Relaxed structures from a DFT study of these cases:
- H2 adsorbed on a full inhibitor layer of C6H6 (bound by C6H6 → C6H5* + ½ H2; 2.7 per nm²) on bare W(110)
- the reaction C6H5* + H2 → C6H6 + H* at a full inhibitor layer of C6H6 (bound by C6H6 → C6H5* + ½ H2; 2.7 per nm²) on bare W(110)

They can include metastable forms and reference structures, such as a clean host or a free molecule. Learned potentials proposed many of the starting structures, and made any amorphous part.

A slab (C24H22W84), relaxed in r2SCAN+rVV10 with the first 42 atoms held:
130
Lattice="12.9382 0 0 -5.9863 11.47 0 0 0 25" pbc="T T F"
W 3.862 0.273 6
W 11.586 0.819 6
W 6.373 1.365 6
W 1.159 1.912 6
W 8.883 2.458 6
W 3.669 3.004 6
W -1.545 3.55 6
W 6.179 4.096 6
W 0.965 4.643 6
W 8.69 5.189 6
W 3.476 5.735 6
W -1.738 6.281 6
W 5.986 6.827 6
W 0.772 7.374 6
W 8.497 7.92 6
W 3.283 8.466 6
W -1.931 9.012 6
W 5.793 9.558 6
W 0.579 10.104 6
W -4.635 10.651 6
W 3.09 11.197 6
W 0 0 8.235
W 7.724 0.546 8.235
W 2.51 1.092 8.235
W 10.235 1.639 8.235
W 5.021 2.185 8.235
W -0.193 2.731 8.235
W 7.531 3.277 8.235
W 2.317 3.823 8.235
W 10.042 4.37 8.235
W 4.828 4.916 8.235
W -0.386 5.462 8.235
W 7.338 6.008 8.235
W 2.124 6.554 8.235
W -3.09 7.101 8.235
W 4.635 7.647 8.235
W -0.579 8.193 8.235
W 7.145 8.739 8.235
W 1.931 9.285 8.235
W -3.283 9.832 8.235
W 4.441 10.378 8.235
W -0.772 10.924 8.235
W 6.383 1.333 10.443
W 1.194 1.931 10.434
W 8.671 5.185 10.446
W 3.862 0.285 10.453
W 11.584 0.807 10.469
W 8.884 2.463 10.487
W 3.684 3.017 10.475
W -1.557 3.529 10.467
W 6.169 4.065 10.451
W 0.947 4.652 10.463
W 3.451 5.734 10.504
W -1.747 6.282 10.496
W 5.989 6.82 10.483
W 0.783 7.382 10.487
W 8.505 7.92 10.459
W 3.299 8.462 10.479
W -1.928 9.031 10.477
W 5.802 9.549 10.48
W 0.595 10.102 10.479
W -4.633 10.635 10.478
W 3.09 11.182 10.496
W 7.317 6 12.55
W 0.032 0.097 12.624
W 2.47 1.097 12.602
W 5.068 2.17 12.649
W -0.198 2.729 12.639
W 7.501 3.263 12.621
W -0.45 5.509 12.602
W -3.114 7.119 12.589
W -3.274 9.839 12.632
W 7.742 0.598 12.723
W 10.197 1.587 12.74
W 4.833 4.922 12.73
W 2.098 6.56 12.665
W 4.624 7.61 12.696
W 1.911 9.278 12.697
W -0.787 10.927 12.677
W 2.222 3.825 12.762
W 9.958 4.422 12.763
W -0.63 8.162 12.789
W 7.206 8.692 12.777
W 4.488 10.327 12.775
C -1.484 2.951 14.288
C 4.284 3.201 14.3
C 6.465 10.43 14.289
C 0.988 10.936 14.344
C 2.921 2.722 14.593
C -1.755 4.351 14.629
C 8.856 3.626 14.701
C 2.332 5.077 14.759
C 5.967 7.818 14.79
C 4.794 8.716 14.778
C 7.577 9.631 14.821
C 1.73 9.76 14.829
C 5.089 10.154 14.814
C -0.407 11.017 14.816
H 2.752 1.653 14.851
C 10.612 1.922 14.897
C 4.717 4.46 14.913
H -0.926 5.035 14.901
C -1.126 9.785 14.926
C 9.237 2.209 14.96
C 1.943 3.688 14.977
H 7.83 3.885 14.99
C 9.835 4.686 14.974
C 3.739 5.476 14.974
C -0.432 8.511 15
C 1.014 8.549 15.01
H 1.582 5.793 15.09
H 5.814 6.78 15.053
C 7.29 8.284 15.089
H -4.438 10.106 15.144
H 5.193 0.454 15.264
H 3.93 8.379 15.347
H -2.147 9.8 15.304
H 2.686 9.906 15.314
H 11.059 1.053 15.352
H 0.994 3.416 15.419
H 5.659 4.543 15.44
H 9.558 5.624 15.444
H 8.542 1.571 15.496
H 3.917 6.379 15.546
H 8.013 7.6 15.522
H -0.922 7.702 15.529
H 1.53 7.706 15.46
H 4.726 10.725 15.668
H 0.518 0.879 16.139
H 0.711 1.009 16.848

A slab (C24H22W84), relaxed in r2SCAN+rVV10 with the first 42 atoms held:
130
Lattice="12.9382 0 0 -5.9863 11.47 0 0 0 25" pbc="T T F"
W 3.862 0.273 6
W 11.586 0.819 6
W 6.373 1.365 6
W 1.159 1.912 6
W 8.883 2.458 6
W 3.669 3.004 6
W -1.545 3.55 6
W 6.179 4.096 6
W 0.965 4.643 6
W 8.69 5.189 6
W 3.476 5.735 6
W -1.738 6.281 6
W 5.986 6.827 6
W 0.772 7.374 6
W 8.497 7.92 6
W 3.283 8.466 6
W -1.931 9.012 6
W 5.793 9.558 6
W 0.579 10.104 6
W -4.635 10.651 6
W 3.09 11.197 6
W 0 0 8.235
W 7.724 0.546 8.235
W 2.51 1.092 8.235
W 10.235 1.639 8.235
W 5.021 2.185 8.235
W -0.193 2.731 8.235
W 7.531 3.277 8.235
W 2.317 3.823 8.235
W 10.042 4.37 8.235
W 4.828 4.916 8.235
W -0.386 5.462 8.235
W 7.338 6.008 8.235
W 2.124 6.554 8.235
W -3.09 7.101 8.235
W 4.635 7.647 8.235
W -0.579 8.193 8.235
W 7.145 8.739 8.235
W 1.931 9.285 8.235
W -3.283 9.832 8.235
W 4.441 10.378 8.235
W -0.772 10.924 8.235
W 6.383 1.333 10.443
W 1.194 1.931 10.434
W 8.671 5.186 10.445
W 3.862 0.285 10.453
W 11.585 0.807 10.47
W 8.884 2.463 10.488
W 3.684 3.017 10.474
W -1.556 3.529 10.467
W 6.169 4.065 10.451
W 0.947 4.652 10.463
W 3.452 5.734 10.504
W -1.747 6.283 10.495
W 5.988 6.82 10.483
W 0.784 7.382 10.487
W 8.505 7.92 10.459
W 3.299 8.462 10.479
W -1.928 9.031 10.477
W 5.802 9.549 10.479
W 0.595 10.102 10.479
W -4.633 10.635 10.478
W 3.091 11.182 10.497
W 7.317 6 12.55
W 0.033 0.098 12.626
W 2.471 1.096 12.601
W 5.068 2.169 12.648
W -0.196 2.729 12.638
W 7.501 3.263 12.622
W -0.45 5.51 12.602
W -3.114 7.12 12.589
W -3.273 9.838 12.632
W 7.742 0.598 12.723
W 10.198 1.588 12.741
W 4.833 4.922 12.73
W 2.098 6.56 12.666
W 4.625 7.61 12.695
W 1.911 9.278 12.697
W -0.786 10.927 12.678
W 2.223 3.824 12.762
W 9.957 4.423 12.76
W -0.629 8.162 12.789
W 7.206 8.693 12.776
W 4.488 10.328 12.774
C -1.48 2.954 14.287
C 4.281 3.2 14.297
C 6.463 10.434 14.291
C 0.988 10.936 14.344
C 2.92 2.718 14.591
C -1.752 4.357 14.618
C 8.861 3.629 14.7
H 2.752 1.647 14.845
C 2.328 5.071 14.763
C 5.965 7.82 14.788
C 4.792 8.718 14.778
C 7.575 9.632 14.821
C 1.731 9.76 14.829
C 5.088 10.156 14.815
C -0.407 11.015 14.819
C 10.617 1.926 14.9
C 4.713 4.457 14.914
H -0.922 5.042 14.89
C -1.124 9.784 14.932
C 9.242 2.212 14.963
C 1.94 3.681 14.978
H 7.835 3.888 14.99
C 9.838 4.692 14.969
C 3.734 5.471 14.98
C -0.431 8.51 15.001
C 1.016 8.548 15.008
H 1.577 5.786 15.094
H 5.81 6.781 15.052
C 7.287 8.285 15.089
H -4.439 10.107 15.142
H 5.191 0.454 15.263
H 3.927 8.379 15.345
H -2.145 9.798 15.31
H 2.686 9.907 15.315
H 11.069 1.058 15.351
H 0.992 3.406 15.419
H 5.656 4.539 15.441
H 9.563 5.63 15.439
H 8.547 1.576 15.501
H 8.01 7.601 15.522
H -0.919 7.699 15.53
H 1.532 7.705 15.457
H 3.911 6.374 15.553
H 4.72 10.728 15.665
H -1.122 3.64 17.297
H -0.687 3.754 17.889

A slab (C24H20W84), relaxed in r2SCAN+rVV10 with the first 42 atoms held:
128
Lattice="12.9382 0 0 -5.9863 11.47 0 0 0 25" pbc="T T F"
W 3.862 0.273 6
W 11.586 0.819 6
W 6.373 1.365 6
W 1.159 1.912 6
W 8.883 2.458 6
W 3.669 3.004 6
W -1.545 3.55 6
W 6.179 4.096 6
W 0.965 4.643 6
W 8.69 5.189 6
W 3.476 5.735 6
W -1.738 6.281 6
W 5.986 6.827 6
W 0.772 7.374 6
W 8.497 7.92 6
W 3.283 8.466 6
W -1.931 9.012 6
W 5.793 9.558 6
W 0.579 10.104 6
W -4.635 10.651 6
W 3.09 11.197 6
W 0 0 8.235
W 7.724 0.546 8.235
W 2.51 1.092 8.235
W 10.235 1.639 8.235
W 5.021 2.185 8.235
W -0.193 2.731 8.235
W 7.531 3.277 8.235
W 2.317 3.823 8.235
W 10.042 4.37 8.235
W 4.828 4.916 8.235
W -0.386 5.462 8.235
W 7.338 6.008 8.235
W 2.124 6.554 8.235
W -3.09 7.101 8.235
W 4.635 7.647 8.235
W -0.579 8.193 8.235
W 7.145 8.739 8.235
W 1.931 9.285 8.235
W -3.283 9.832 8.235
W 4.441 10.378 8.235
W -0.772 10.924 8.235
W 6.383 1.333 10.443
W 1.194 1.931 10.434
W 8.671 5.186 10.445
W 3.862 0.285 10.453
W 11.585 0.806 10.47
W 8.884 2.462 10.488
W 3.684 3.017 10.475
W -1.557 3.53 10.467
W 6.169 4.065 10.451
W 0.947 4.652 10.463
W 3.451 5.734 10.504
W -1.747 6.282 10.496
W 5.988 6.82 10.483
W 0.783 7.382 10.486
W 8.505 7.92 10.459
W 3.298 8.462 10.478
W -1.928 9.031 10.477
W 5.802 9.549 10.48
W 0.595 10.102 10.479
W -4.633 10.635 10.478
W 3.091 11.182 10.496
W 7.317 6 12.549
W 0.033 0.098 12.627
W 2.471 1.097 12.602
W 5.068 2.17 12.649
W -0.197 2.729 12.638
W 7.502 3.264 12.622
W -0.449 5.51 12.602
W -3.114 7.12 12.59
W -3.273 9.838 12.632
W 7.741 0.599 12.722
W 10.197 1.588 12.742
W 4.834 4.922 12.73
W 2.099 6.56 12.666
W 4.625 7.61 12.694
W 1.911 9.277 12.697
W -0.787 10.928 12.677
W 2.222 3.824 12.762
W 9.959 4.422 12.761
W -0.629 8.162 12.789
W 7.205 8.693 12.778
W 4.487 10.329 12.772
C -1.482 2.954 14.287
C 4.282 3.201 14.299
C 6.464 10.436 14.294
C 0.988 10.937 14.344
C 2.921 2.718 14.59
C -1.752 4.356 14.623
C 8.859 3.631 14.702
H 2.753 1.647 14.845
C 2.324 5.07 14.764
C 5.959 7.823 14.787
C 4.789 8.723 14.778
C 7.572 9.632 14.826
C 1.73 9.761 14.827
C 5.087 10.16 14.813
C -0.407 11.018 14.818
C 10.615 1.927 14.9
C 4.712 4.461 14.915
H -0.923 5.041 14.893
C -1.125 9.788 14.93
C 9.241 2.214 14.966
C 1.94 3.68 14.977
H 7.833 3.89 14.991
C 9.838 4.693 14.97
C 3.73 5.472 14.98
H 5.803 6.784 15.048
C -0.433 8.513 15
C 1.013 8.549 15.005
H 1.573 5.783 15.097
C 7.283 8.285 15.09
H -4.439 10.103 15.146
H 5.191 0.458 15.261
H 3.923 8.386 15.344
H -2.146 9.803 15.308
H 2.683 9.908 15.316
H 11.067 1.059 15.352
H 0.991 3.402 15.417
H 5.654 4.545 15.442
H 9.563 5.631 15.44
H 8.546 1.577 15.502
H 8.003 7.598 15.524
H -0.922 7.703 15.528
H 1.529 7.706 15.454
H 3.906 6.376 15.551
H 4.718 10.733 15.663

A slab (C18H16W84), relaxed in r2SCAN+rVV10 with the first 42 atoms held:
118
Lattice="12.9382 0 0 -5.9863 11.47 0 0 0 25" pbc="T T F"
W 3.862 0.273 6
W 11.586 0.819 6
W 6.373 1.366 6
W 1.159 1.912 6
W 8.883 2.458 6
W 3.669 3.004 6
W -1.545 3.55 6
W 6.18 4.096 6
W 0.966 4.643 6
W 8.69 5.189 6
W 3.476 5.735 6
W -1.738 6.281 6
W 5.986 6.827 6
W 0.772 7.374 6
W 8.497 7.92 6
W 3.283 8.466 6
W -1.931 9.012 6
W 5.793 9.558 6
W 0.579 10.104 6
W -4.635 10.651 6
W 3.09 11.197 6
W 0 0 8.235
W 7.724 0.546 8.235
W 2.51 1.092 8.235
W 10.235 1.639 8.235
W 5.021 2.185 8.235
W -0.193 2.731 8.235
W 7.531 3.277 8.235
W 2.317 3.823 8.235
W 10.042 4.37 8.235
W 4.828 4.916 8.235
W -0.386 5.462 8.235
W 7.338 6.008 8.235
W 2.124 6.554 8.235
W -3.09 7.1 8.235
W 4.635 7.647 8.235
W -0.579 8.193 8.235
W 7.145 8.739 8.235
W 1.931 9.285 8.235
W -3.283 9.832 8.235
W 4.442 10.378 8.235
W -0.772 10.924 8.235
W 6.393 1.341 10.447
W 1.2 1.927 10.433
W 8.667 5.19 10.444
W 3.877 0.275 10.479
W 11.582 0.809 10.474
W 8.883 2.472 10.494
W 3.688 3.016 10.478
W -1.553 3.53 10.466
W 6.171 4.069 10.459
W 0.951 4.65 10.465
W 3.455 5.73 10.499
W -1.758 6.268 10.488
W 5.981 6.828 10.486
W 0.772 7.37 10.47
W 8.498 7.926 10.465
W 3.286 8.471 10.487
W -1.929 9.017 10.47
W 5.793 9.557 10.486
W 0.588 10.095 10.477
W -4.636 10.639 10.477
W 3.092 11.202 10.483
W 0.03 0.099 12.627
W 7.737 0.489 12.645
W 2.472 1.087 12.625
W -0.19 2.742 12.629
W 7.508 3.282 12.63
W -0.458 5.521 12.61
W 7.324 6.003 12.551
W -3.107 7.131 12.599
W -0.608 8.183 12.637
W 1.906 9.267 12.616
W -0.775 10.899 12.642
W 10.196 1.605 12.738
W 5.046 2.132 12.686
W 4.835 4.929 12.728
W 2.089 6.573 12.67
W 4.616 7.624 12.72
W -3.256 9.852 12.651
W 2.244 3.829 12.771
W 9.955 4.429 12.767
W 7.198 8.708 12.776
W 4.444 10.344 12.794
H 6.715 1.932 13.703
C -1.457 2.975 14.284
C 4.22 3.226 14.294
C 6.469 10.471 14.313
C -1.732 4.377 14.612
C 2.861 2.797 14.66
C 8.888 3.636 14.733
C 2.352 5.173 14.714
C 5.922 7.865 14.79
C 4.763 8.782 14.808
C 7.568 9.65 14.829
C 5.087 10.21 14.824
H 2.675 1.745 14.943
C 10.657 1.947 14.909
C 4.712 4.474 14.901
H -0.909 5.069 14.883
C 9.289 2.226 14.99
C 1.911 3.807 14.988
H 7.868 3.893 15.035
C 9.86 4.705 14.977
C 3.769 5.523 14.953
H 1.633 5.95 15.003
H 5.763 6.832 15.065
C 7.261 8.305 15.08
H -4.424 10.096 15.133
H 11.123 1.076 15.337
H 0.949 3.583 15.43
H 5.651 4.515 15.44
H 9.588 5.644 15.444
H 3.887 8.469 15.372
H 8.598 1.573 15.517
H 3.956 6.414 15.538
H 7.97 7.609 15.517
H 4.692 10.8 15.646
